{"formula": "Ba₃SrAg", "sg": "Cm", "xc": "r²SCAN", "net spin moment [Bohr magnetons per atom]": 0.06}
{"formula": "RbMgMoCl₆", "sg": "P312", "xc": "r2SCAN+U+rVV10", "electric field gradient V_zz at Rb [×10²¹ V/m²]": -3.75, "η of the EFG at Rb": 0.00, "Rb quadrupolar coupling constant C_Q (absolute value) [MHz]": 12.1, "highest nuclear quadrupole resonance frequency of rubidium [MHz]": 6.05, "electric field gradient V_zz at Mg [×10²¹ V/m²]": 0.095, "η of the EFG at Mg": 0.00}
{"formula": "CeCuInS₃", "sg": "Cmcm", "xc": "r²SCAN", "electric field gradient V_zz at Cu [×10²¹ V/m²]": -0.64, "η of the EFG at Cu": 0.36, "Cu quadrupolar coupling constant C_Q (absolute value) [MHz]": 3.40, "highest nuclear quadrupole resonance frequency of copper [MHz]": 1.74, "electric field gradient V_zz at In [×10²¹ V/m²]": 1.81, "η of the EFG at In": 0.07}
{"formula": "CoNi₅As", "sg": "P4/mmm", "xc": "r²SCAN", "DOS at the Fermi level [per eV per atom]": 0.58}
{"formula": "Sr₂In", "sg": "Pnma", "xc": "r²SCAN", "interband part of Im ε(ω) at a photon energy of 0.5 eV": 41, "interband part of Im ε(ω) at a photon energy of 0.75 eV": 27, "interband part of Im ε(ω) at a photon energy of 1 eV": 18, "interband part of Im ε(ω) at a photon energy of 1.25 eV": 22, "interband part of Im ε(ω) at a photon energy of 1.5 eV": 22, "interband part of Im ε(ω) at a photon energy of 2 eV": 15}
{"formula": "Ta4ZnC3", "sg": "P63/mmc", "xc": "r²SCAN", "calculated E_g [eV]": 0.00}
{"formula": "Tl(HF)2(AsF6)", "sg": "C2/m", "xc": "r²SCAN", "electron density-of-states effective mass [m₀]": 1.0, "effective density of states for electrons at T = 300 K [cm⁻³]": 2.6e+19, "gap to the next-higher conduction band [eV]": 1.75, "effective mass of a hole (m*_h) [m₀]": 2.7, "hole DOS effective mass [m₀]": 5.8, "valence-band effective DOS at 300 K [cm⁻³]": 3.5e+20}
{"formula": "Y₆P₂SeS₃", "sg": "C2/m", "xc": "r²SCAN", "daylight transmission at 10 nm thickness [%]": 87, "energy width ΔE of the hyperbolic window [eV]": 0.00, "average interband ε₂ between 800 and 2500 nm": 15}
{"formula": "NaBiPo2", "sg": "R-3m", "xc": "r2SCAN+rVV10 shifted to the HSE06 gap", "calculated E_onset − E_g [eV]": 0.28, "photon energy hν at the 10 per micron onset of direct absorption [eV]": 1.43, "absorption coefficient at 589 nm from direct transitions [per μm]": 39, "photovoltaic efficiency limit of a 0.5 μm film from direct optical transitions [%]": 20.1}
{"formula": "CuGaGeTe₄", "sg": "I4̄", "xc": "r2SCAN+rVV10", "electric field gradient V_zz at Cu [×10²¹ V/m²]": 0.69, "η of the EFG at Cu": 0.00, "Cu quadrupolar coupling constant C_Q (absolute value) [MHz]": 3.67, "highest nuclear quadrupole resonance frequency of copper [MHz]": 1.84, "electric field gradient V_zz at Ga [×10²¹ V/m²]": 0.46, "η of the EFG at Ga": 0.00}
{"formula": "YBiCr₂O₈", "sg": "F222", "xc": "r2SCAN+U", "formation energy from the elements [eV per atom]": -2.21}
{"formula": "LiReO₃", "sg": "R3c", "xc": "r²SCAN", "net spin moment [Bohr magnetons per atom]": 0.00}
{"formula": "AgSbS₂", "sg": "P2₁/m", "xc": "r2SCAN+rVV10", "average Bader volume per Ag atom [Å^3]": 21.1, "average Bader volume per Sb atom [Å^3]": 20.6, "average Bader volume per S atom [Å^3]": 24.2}
{"formula": "RbBiZn2Br8", "sg": "R-3", "xc": "r2SCAN+rVV10", "basal-plane hole effective mass [m₀]": 3.5}
{"formula": "WFe₄Al₃", "sg": "P4/mmm", "xc": "r²SCAN", "per-atom electron population of the occupied W(5d) states": 5.0, "centroid of the occupied W 5d PDOS (E_F = 0) [eV]": -2.67, "per-atom electron population of the occupied Fe(3d) states": 6.9, "centroid of the occupied Fe 3d PDOS (E_F = 0) [eV]": -2.34, "per-atom electron population of the occupied Al(3p) states": 2.4, "centroid of the occupied Al 3p PDOS (E_F = 0) [eV]": -4.00}
{"formula": "BiB₄O₆(OH)₃", "sg": "P1̄", "xc": "r2SCAN+rVV10 shifted to the HSE06 gap", "long-wavelength refractive index": 1.72, "ion-clamped dielectric constant": 2.94, "real part of the complex refractive index at 589 nm": 1.74, "birefringence Δn at long wavelengths": 0.100, "birefringence at a wavelength of 589 nm": 0.104, "V_d": 47}